Calculated properties

| crystal | symmetry | system | functional | result |
|---|---|---|---|---|
| Sc2GeSe | R-3m | - | HISS | min. optical phonon freq. at Γ (imag. as negative) 139.7 cm^-1 |
| Pb3GeSi6 | R3m | - | DFT (r2SCAN) | min. optical phonon freq. at Γ (imag. as negative) 29.69 cm^-1 |
| LuHAt2 | P63/mmc | - | rVV10 | min. optical phonon freq. at Γ (imag. as negative) 11.97 cm^-1 |
| hexagonal Gd2O3 | P-3m1 | (10-10) biaxial strain, ε = -1.2% | rigid-ion Morse (force field) | min. optical phonon freq. at Γ (imag. as negative) 87.48 cm^-1 |
| C49 HfSi2 | Cmcm | under 16 GPa | hybrid DFT (HSE06) | min. optical phonon freq. at Γ (imag. as negative) 137.4 cm^-1 |
| LaPdSi | P-6m2 | +2.4% [1-100] uniaxial strain, lateral dimensions fixed | hybrid DFT (HSE06) | min. optical phonon freq. at Γ (imag. as negative) 99.03 cm^-1 |
| CdZnGaAl2 | I4mm | - | PET-OMAD-S (machine-learned potential) | min. optical phonon freq. at Γ (imag. as negative) 57.90 cm^-1 |
| LaPdGeP | P4/nmm | - | DFT (PBEsol) | min. optical phonon freq. at Γ (imag. as negative) 57.90 cm^-1; ρph(300 K) in the ab plane 35.09 μΩ cm; ρph(300 K) along c 109.8 μΩ cm; electron-phonon coupling parameter 0.480; average distance an electron travels between collisions at 300 K 4.079 nm |
| Mo2Pd5Ir | Amm2 | +1.12% shear deformation between [100] and [001] | SevenNet-0 (machine-learned potential) | min. optical phonon freq. at Γ (imag. as negative) 63.49 cm^-1 |
| Fr2ZnTe2 | Ibam | - | DFT (r2SCAN) | min. optical phonon freq. at Γ (imag. as negative) 29.78 cm^-1; mean electronic dielectric constant ε∞ 4.562; polarization-averaged long-wavelength refractive index 2.136 |
| LuRu3B | Pm-3m | - | hybrid DFT (HSE06) | min. optical phonon freq. at Γ (imag. as negative) 113.4 cm^-1 |
| Cu2CdVS2Se2 | Fmm2 | same cell size and shape as Cu2CdSnS2Se2 | SevenNet-0 (machine-learned potential) | min. optical phonon freq. at Γ (imag. as negative) 51.74 cm^-1 |
| Sr4MgS5 | I4/mmm | - | DFT (PBEsol) | min. optical phonon freq. at Γ (imag. as negative) -126.2 cm^-1; mean electronic dielectric constant ε∞ 5.096; polarization-averaged long-wavelength refractive index 2.257; optical anisotropy Δn (ne − no) 0.000 |
| YAuGe | P63mc | - | DFT (r2SCAN) | min. optical phonon freq. at Γ (imag. as negative) 67.19 cm^-1 |
| laitakarite (Bi4Se2S) | - | under 1.5 GPa | rVV10 | min. optical phonon freq. at Γ (imag. as negative) 29.17 cm^-1 |
| WMoIrPt | Pmmm | - | HSE12 | min. optical phonon freq. at Γ (imag. as negative) 86.57 cm^-1 |